Calculated properties

Q: What does LAK with a full core hole on r²SCAN geometries give for an O atom (neighbours In at 2.01 Å (which has 5 O), In at 2.12 Å (4 O), In at 2.15 Å (6 O); 3.02 Å from the defect) at an O vacancy (charge 0; the missing O was bonded to 3 In and 1 Ga; nearest metals In at 1.8 Å, Ga at 1.9 Å, In at 2.6 Å, In at 3.4 Å and In at 3.6 Å) in amorphous oxide with a metal composition of In:Ga:Zn = 2:1:1 (smeared by 1 eV, energy axis anchored to the peak position measured for ZnO) (remark: not checked against measurements; a learned potential made the glass)?
A: The O K-edge XAS peak cross-section (1st of 2 peaks) is 0.78 Mb and the cross section at the 2nd of 2 maxima in the O K-edge NEXAFS is 0.70 Mb.

Task: estimate the HSE06 ΔSCF on r²SCAN geometries result for the (Ga_As–Ga_As) defect complex in cubic gallium arsenide (charge -2, atom: As with 4 Ga at 2.40 to 2.46 Å, 3.9 Å from the defect) (remark: such values missed their lab check; one k-point can split like atoms by about 0.3 eV).
Answer: EB(As 3d) − EB(As 3d, perfect crystal) -0.73 eV

Task: estimate the harmonic transition-state theory on rev-vdW-DF2 result for H loss from SiH3N(CH3)2* to give SiH2N(CH3)2* and H* on the Si-terminated (112) facet of tetragonal-phase MoSi2 already carrying 19.4 Mo adatoms per nm² (slab area 1.24 × 10⁻¹⁴ cm² per cell) (remark: this method missed its lab check on clean surfaces' barriers; the surface itself rearranges; the layer rearranges into a lower form than its reference; the barrier may be far too high, as the top wasn't joined to the reactant; no saddle, as the path falls straight to the products; may be too fast, as any rise to the separated fragments isn't counted; further bonds break past the saddle).
Answer: log10 γ at 300 °C, γ = reaction probability per gas-surface collision 0.0

Q: What does r2SCAN give for the Au_i defect in zinc-blende ZnS (space group F-43m) (remark: this charge state isn't settled)?
A: The QTAIM charge of the Au atom with the defect in the +1 charge state is 0.01 e and the QTAIM charge of the Au atom with the defect in the -1 charge state is 0.02 e.

Q: What does binary-encounter-Bethe (BEB) theory on G0W0 levels//ωB97X-D3(BJ) give for gaseous BPhCl2 (name: dichloro(phenyl)borane) (remark: not checked against measurements)?
A: The electron-impact total ionization cross section (TICS) at 10 eV is 0.112 Å², the electron-impact total ionization cross section (TICS) at 12 eV is 0.829 Å², the electron-impact total ionization cross section (TICS) at 15 eV is 3.29 Å², the electron-impact total ionization cross section (TICS) at 20 eV is 8.29 Å², the electron-impact total ionization cross section (TICS) at 30 eV is 15.4 Å² and the electron-impact total ionization cross section (TICS) at 50 eV is 21.1 Å².

Q: What does collision-limit rate theory on r²SCAN-D4//ωB97X-D3(BJ) give for the gas-phase ligand-exchange reaction HfH2I2 + SiH4 → HfH3I + SiH3I (remark: not checked against measurements; no saddle was found, and the real rate may be far lower; a second search found a slower path, over a saddle)?
A: The base-10 logarithm of an upper limit to the limiting high-pressure rate constant k∞ in cm³ molecule⁻¹ s⁻¹ at 100 °C is -27.2, the base-10 logarithm of an upper limit to the limiting high-pressure rate constant k∞ in cm³ molecule⁻¹ s⁻¹ at 200 °C is -23.2, the base-10 logarithm of an upper limit to the limiting high-pressure rate constant k∞ in cm³ molecule⁻¹ s⁻¹ at 300 °C is -20.6 and the base-10 logarithm of an upper limit to the limiting high-pressure rate constant k∞ in cm³ molecule⁻¹ s⁻¹ at 400 °C is -18.8.

Task: estimate the r²SCAN+rVV10 on r²SCAN geometries result for an added silver atom in amorphous SiO2 of normal density made by bond switching (charge q = 0, average of all cells) (remark: not checked against measurements; the glass is a bond-switching model; a lower path may be missing).
Answer: activation barrier for moving 10 Å from the ground-state site 0.66 eV

Q: What does RPBE//r²SCAN+rVV10 give for the rearranged fluorinated (0001) surface of hexagonal La2O3, with F, after O → 2 F exchange at 3.3 O per nm² (periodic surface cell, 1.20 nm² in area) (remark: a rebuilt layer, which a real surface needn't reach; the slab may be too thin)?
A: The vacuum level shift relative to the unmodified surface, referenced to the electrostatic potential deep in the slab is 0.34 eV.

Task: estimate the PBEsol ΔSCF on r²SCAN+rVV10 geometries result for a surface Hf atom (bonded to 3 O and 4 F, and to O of the adsorbate; 2.1 Å below the adsorbate-free surface's top heavy atom) beside intact adsorbed H2O2 on HfO2(-111) (monoclinic, fluorinated, F coverage 18.3 nm⁻²) (0.76 nm⁻² coverage) (remark: its lab check passed, but had no case like this; the surface is metastable, as it has a lower form; its calibration, in a metal, may not carry over; a bond of the surface opens; less sure for a transition metal in a compound).
Answer: binding energy Eb of the hafnium 4f7/2 level with respect to the vacuum level of the surface without adsorbates (calibrated to one measured line) 24.22 eV

Task: estimate the HSE06 on r²SCAN+rVV10 geometries result for an NbOI2-type monolayer of NbOBr2 (at +2% strain along the halogen-bridged axis with the other axis held, in a form with no polar shift, on the polar form's lattice) (remark: not checked against measurements).
Answer: energy relative to the polar phase 63.44 meV per 8-atom cell

Task: estimate the transition-state theory with Eckart tunneling on r²SCAN-D4//ωB97X-D3(BJ) result for Cu(Me-amd)(g) + CH3(g) → Cu(CH3NC(CH2)NCH3)(g) + CH4(g) (Me-amd: N,N'-dimethylacetamidinate) (remark: not checked against measurements).
Answer: base-10 logarithm of the limiting high-pressure rate constant k∞ in cm³ molecule⁻¹ s⁻¹ at 100 °C -16.2, base-10 logarithm of the limiting high-pressure rate constant k∞ in cm³ molecule⁻¹ s⁻¹ at 200 °C -15.6, base-10 logarithm of the limiting high-pressure rate constant k∞ in cm³ molecule⁻¹ s⁻¹ at 300 °C -15.2 and base-10 logarithm of the limiting high-pressure rate constant k∞ in cm³ molecule⁻¹ s⁻¹ at 400 °C -14.9

Task: estimate the r2SCAN result for the (O_C–Be_C) defect complex in diamond (carbon) (net spin moment: 0 μB for charge 0, 1 μB for charge -1) (remark: such energies were too low in their lab check).
Answer: vertical photoluminescence energy for electron capture at charge 0 1.53 eV, vertical photoionisation energy for electron release from charge state -1 3.26 eV, vertical emission energy for radiative capture of a hole by the defect in charge state -1 1.10 eV and vertical valence-band-to-defect transition energy, initial charge 0 2.83 eV

Task: estimate the r2SCAN result for an O atom (bonded to 3 In and 1 Zn; 2.38 Å from the defect) at an O vacancy holding one H (charge -1; as H on metal; the missing O was bonded to 4 In; nearest metals In at 2.0 Å, In at 2.2 Å, In at 2.3 Å, In at 2.6 Å and Zn at 3.5 Å) in amorphous InZnO_x (In/Zn = 2/1) (remark: such values missed their lab check; a learned potential made the glass; it may ionize in a larger cell; metals trap two of the electrons, and in HSE06 such forms are almost never as stable as charge +1).
Answer: oxygen-17 quadrupolar coupling C_Q 4.87 MHz and ηQ 0.45

Task: estimate the HSE06 on r²SCAN geometries result for an O atom (bonded to 1 In and 3 Ga; 3.11 Å from the defect) at interstitial H (charge +1; as a hydroxyl; nearest metals In at 2.5 Å, In at 2.5 Å, In at 2.7 Å, Ga at 2.7 Å and Ga at 2.7 Å) in amorphous In-Ga oxide (In:Ga = 1:2) (remark: such values missed their lab check; a learned potential made the glass).
Answer: oxygen-17 quadrupolar coupling C_Q -2.22 MHz

Q: What does DD-RSH-CAM give for the Ge_S defect in stibnite antimony trisulfide (4c Wyckoff site, 3 Sb neighbors, mean distance 2.75 Å)?
A: The nearest-neighbour Ge–Sb distance, charge state -2 is 2.70 angstrom and the displacement of Ge from the lattice site in charge state -2 is 0.26 angstrom.

Q: What does r²SCAN on HSE06 geometries give for the Mo_Ga defect in beta-gallium oxide (charge +1, spin 1, on the Ga site with 6 O at a mean 2.00 Å, about C1 symmetry, nucleus: Ga with 4 O at 1.82 to 1.87 Å, 3.4 Å from the atom with the most spin)?
A: The N↑ − N↓ in the atom's Voronoi cell is 0.006 electrons.

Task: estimate the r2SCAN result for interstitial Ag at the 30° Shockley partial in Ge (space group Fd-3m) (Burgers vector 1/6⟨112⟩, line along ⟨110⟩, glide plane (111), core structure: glide set, with its core atoms paired along the line, one defect per 16.1 Å of line) (remark: this method missed its lab check in Si).
Answer: dislocation binding energy of the defect with charge +1, positive if attractive 1.15 eV

Task: estimate the PW6B95-D3(BJ)//ωB97X-D3(BJ) result for the reactant complex of the gas-phase ligand exchange MoOF4 + Al(N(CH3)2)3 → MoO(N(CH3)2)F3 + Al(N(CH3)2)2F (total electron spin 0) (remark: not checked against measurements).
Answer: H(298 K) − ΣH(free reactants, 298 K) -100.4 kJ/mol

Task: estimate the ωB97M-V/SMD//B3LYP-D4 result for Ge-H bond breaking of Ge(SiH3)3-H, modeling SiGe, by HF together with H3O⁺ in aqueous medium (3 extra explicit H2O, [preassociated etchant] = 1 M, direct route, no adduct) (remark: this method missed its lab check).
Answer: Gibbs free energy of the reactant complex relative to the separated reactants at 25 °C 32.4 kJ/mol, Gibbs energy of the activated complex minus that of the isolated reactants at 25 °C (Ge–F formation and Ge–H rupture with 3-fold hydrogen transfer) 141.3 kJ/mol and ΔG of the product complex vs. separated reactants (25 °C) 22.4 kJ/mol

Task: estimate the r2SCAN result for P on Te's site next to interstitial H in ZnTe (space group F-43m) (charge 0, C3v symmetry, local vibrational mode: the 5th highest of 7 found about its light atoms, mostly of atoms other than the defect's H and P, 2-fold degenerate, in a phonon gap) (remark: the defect has a further local mode, which wasn't calculated).
Answer: largest single-atom fractional contribution to the mode kinetic energy among the 3 Zn neighbors 2.35 Å away from the P of the defect 0.14, fraction of the mode's kinetic energy on a Zn atom 2.35 Å from the defect's P atom (2nd largest fraction among 3 such atoms) 0.14, fraction of the mode's kinetic energy on a Zn atom 2.35 Å from the defect's P atom (3rd largest fraction among 3 such atoms) 0.14, squared amplitude of the normalized mass-weighted eigenvector on a nearby Te atom (larger value of 2 such atoms) 0.04 and mode kinetic energy fraction on the smaller contributor of 2 nearby Te atoms 0.04

Task: estimate the optB88-vdW//rev-vdW-DF2 result for CH3CH2CH3* → CH3CH2CH2* + H* over the clean Al-terminated D023-ZrAl3(110) surface (remark: not checked against measurements).
Answer: energy change of the surface reaction, each species adsorbed on its own 0.18 eV

Task: estimate the HSE06 result for an interfacial N dangling bond backed by three Al, with F added, in Al2O3/Al0.25Ga0.75N(0001) (1.3 Å deep in Al0.25Ga0.75N, interface 2, N-face (000-1) Al0.25Ga0.75N/Al2O3) (remark: one site in one model; the site was built around H, so may be tight; a lower structure may be missing; the passivant doesn't stay bonded at the defect; the defect moves or rebonds away from this site; not checked against measurements).
Answer: energy to release F into an interstitial site 5.1 Å into Al0.25Ga0.75N, Fermi level mid-gap in Al0.25Ga0.75N 1.75 eV and fluorine binding energy (> 0 if bound) relative to the interstitial 5.1 Å within Al0.25Ga0.75N, EF at the CBM of Al0.25Ga0.75N 1.64 eV

Task: estimate the PBEsol ΔSCF on r²SCAN+rVV10 geometries result for a surface Si atom (bonded to H and 3 Si; 2.0 Å below the adsorbate-free surface's top heavy atom) beside intact adsorbed RuO4 on Si(110), with one H on each top Si atom (coverage 0.80 per nm²) (remark: its lab check passed, but had no case like this; at best metastable, as a reacted form is lower; a bond of the surface opens).
Answer: binding energy Eb of the silicon 2p3/2 level with respect to the vacuum level of the surface without adsorbates (calibrated to one measured line) 104.26 eV and Si 2p3/2 chemical shift referenced to the substrate's own Si 2p3/2 line 0.23 eV

Task: estimate the r²SCAN+rVV10 on rescaled rev-vdW-DF2 geometries result for outward hopping of C atoms at the Al-terminated (001) facet of θ-CuAl2 (from the preferred subsurface site in the top 2.15 Å to the preferred adsorption site, at 1.4 C atoms per nm²) (remark: not checked against measurements; a lower minimum on the inner side makes the barrier from there higher; the highest saddle may be that of a move along the surface; not the effective barrier, as the route passes a lower minimum that would trap the atom).
Answer: ETS − EIS without zero-point energy 0.77 eV